{"compound": "Bi3AsS6", "space_group": "P21/m, No. 11", "method": "DFT-r2SCAN", "net moment [μB per atom]": 0.00}